Computed values

## tetragonal SrCu2O2 (100)/HfO2 (010) [Pbca]
r²SCAN+rVV10 results
interface dipole (ID): -3.02 eV